First-principles data

formula & symmetry & system & method & remark & result & measured \\
\hline
As$_{4}$CdGe$_{2}$Zn & I-4 & (121) surface plane & r²SCAN+rVV10 & - & surface energy γ 0.79 J/m² & - \\
Al$_{6}$Pd$_{5}$ & P-3m1 & - & r2SCAN meta-GGA & - & enthalpy of formation -0.84 eV atom⁻¹ & - \\
Ba$_{2}$SnTe$_{3}$ & C2/c & - & r²SCAN+rVV10 & - & enthalpy of formation -1.45 eV atom⁻¹ & - \\
S$_{5}$Ta & P2$_{1}$/m & - & r²SCAN+rVV10 & - & mean atomic volume 21.4 Å3/atom & - \\
InPPd$_{5}$ & P4/mmm & (112) surface plane & r2SCAN meta-GGA & - & vacuum work function 4.74 eV & - \\
Ni$_{5}$Si & Cmmm & - & r2SCAN meta-GGA & - & enthalpy of formation -0.26 eV atom⁻¹ & - \\
Gd7CoSc8O16 & R-3m & - & r2SCAN meta-GGA & - & density 5.43 g cm⁻³; energy relative to competing phases 307 meV/atom; cohesive energy E$_{c}$ 6.35 eV atom⁻¹; density of states at the Fermi energy 0.14 per eV per atom & - \\
half-Heusler PdSbTi & - & no spin & r²SCAN+rVV10 & - & mean atomic volume 19.7 Å3/atom & - \\
BiCu3Se4 & I-42m & (112) surface & r2SCAN meta-GGA & - & surface energy γ 0.32 J/m² & - \\
Al$_{5}$Fe$_{6}$Mn & Cmmm & - & r2SCAN meta-GGA & - & modulus of elasticity in shear 59 GPa; Young's modulus 147 GPa & - \\
Sr3Cu2Sc2O5S2 & I4/mmm & - & HSE06 hybrid DFT & - & theoretical smallest valence-to-conduction band separation at the same k-point 3.05 eV; density 4.81 g cm⁻³; energy relative to competing phases 25 meV/atom & band gap 3.14 eV (undoped) \\
Fe$_{7}$Mn$_{6}$ & R-3m & - & r2SCAN meta-GGA & - & modulus of elasticity in shear 83 GPa; Young's modulus 202 GPa & - \\
CGe$_{2}$Nb$_{4}$ & Fd-3m & - & r2SCAN meta-GGA & - & net spin moment 0.00 μB per atom & - \\
sperrylite (As$_{2}$Pt) & - & - & r²SCANh & - & theoretical band gap 0.76 eV & band gap 0.55 eV \\
Cu$_{2}$S$_{4}$SnTl$_{2}$ & Ibam & - & r²SCAN+rVV10 & - & enthalpy of formation -0.42 eV atom⁻¹ & - \\
BiPtS & P2$_{1}$3 & (210) surface plane & r2SCAN meta-GGA & - & surface energy γ 0.48 J/m² & - \\
Mg2Sn2AsP3 & C2 & Co on Sn's site & the study of a defect (r²SCAN+rVV10, against HSE06's band edges) & - & formation energy of the defect with the Fermi level at mid-gap, under growth conditions that favour it 3.31 eV; E$_{form}$ (lowest-energy defect site, midgap E$_{F}$, growth conditions favouring the defect) 3.31 eV & - \\
Sn(SeO4)2 & P-3 & - & r2SCAN meta-GGA & - & bulk elastic modulus 27 GPa & - \\
kotoite (B$_{2}$Mg$_{3}$O$_{6}$) & - & (011) surface plane & r²SCAN+rVV10 & - & surface energy γ 1.09 J/m² & - \\
AsCa$_{8}$Fe$_{8}$La$_{8}$O$_{48}$Sn$_{7}$ & P1 & - & r²SCAN+U & the magnetic order is undecided & max. atomic moment 4.01 μB; magnetisation μ$_{0M}$ 0.01 T; min(E$_{non}$-FM) − E$_{FM}$ -19 meV per magnetic atom & - \\
α-Al$_{2}$O$_{4}$Sr & - & - & r2SCAN meta-GGA & - & self-trapped hole (STH) level above E$_{v}$ 2.50 eV; STH binding energy 1.03 eV & - \\
As$_{3}$Be$_{2}$PSi$_{2}$ & C2 & (11-1) surface plane & r²SCAN+rVV10 & - & semi-local DFT electron affinity (EA) 4.24 eV; semilocal ionization energy 5.44 eV & - \\
AsInSeZn & R3m & Cu at an interstitial site & the study of a defect (r²SCAN+rVV10, against HSE06's band edges) & - & formation energy of the defect with the Fermi level at mid-gap, under growth conditions that favour it 1.14 eV; midgap interstitial formation energy E$_{form}$ relative to the elemental phase 1.14 eV & - \\
O$_{9}$Sb$_{2}$Te$_{3}$ & P2$_{1}$/c & - & HSE06 hybrid DFT & - & net spin moment 0.00 μB per atom & - \\
Cd$_{3}$Pd$_{5}$ & Cmmm & - & r2SCAN meta-GGA & - & enthalpy of formation -0.39 eV atom⁻¹ & - \\
GaIn$_{7}$O$_{28}$Si$_{8}$ & C2 & - & r²SCANh & - & theoretical energy gap including spin-orbit interaction 4.66 eV; density 5.00 g cm⁻³; energy relative to competing phases 11 meV/atom & - \\
BeCdSn₂P₄ & I-4 & - & r2SCAN meta-GGA & - & ion-clamped dielectric constant (r²SCAN) 10.30 & - \\
HfBeTl & Cmcm & - & r²SCAN+rVV10 & - & density 12.07 g cm⁻³; energy relative to competing phases 133 meV/atom; cohesive energy E$_{c}$ 4.37 eV atom⁻¹; density of states at the Fermi energy 0.46 per eV per atom & - \\
T2-B$_{2}$Mo$_{5}$Si & - & (001) surface plane & the study of adsorption in HSE06 (starting from r²SCAN's structures) & - & H adsorption energy (HSE06) -0.77 eV; N adsorption energy (HSE06) -1.97 eV; hydrogen adsorption energy minus nitrogen adsorption energy with the HSE06 hybrid functional 1.20 eV & - \\
N$_{2}$SiY$_{3}$ & P6$_{3}$/mmc & (10-10) surface plane & DFT-LDA & - & surface energy γ 1.20 J/m² & - \\
Ga$_{2}$LaRh$_{3}$ & P6/mmm & neutral La vacancy & r2SCAN meta-GGA & - & change in total cell magnetization due to one vacancy 0.00 μB & - \\
CdMg$_{2}$S$_{4}$Zn & Pmn2$_{1}$ & (120) surface plane & r2SCAN meta-GGA & - & surface energy γ 0.54 J/m² & - \\